Q: What does r2SCAN give for bismuth on the hafnium site (BiHf) in monoclinic hafnia (in the q = +1 charge state) (remark: such values missed their lab check, which had only other elements; the frozen core may make Hf's shifts 10 to 20% too large)?
A: The initial-state chemical shift of the hafnium 4f binding energy for one atom 3.4 Å from the centre of the defect, referenced to the perfect lattice is 0.21 eV, the initial-state Hf 4f core-level binding energy shift relative to the pristine crystal, averaged over 4 atoms at 3.5 Å from the defect center (lower value of 2 inequivalent site types at that distance) is 0.18 eV, the initial-state Hf 4f core-level shift (CLS, binding-energy scale) from pristine bulk for one atom in the shell 3.5 Å from the defect center, higher in value of the shell's 2 site classes is 0.25 eV and the initial-state chemical shift of the hafnium 4f binding energy for one atom 3.6 Å from the centre of the defect, referenced to the perfect lattice is 0.16 eV.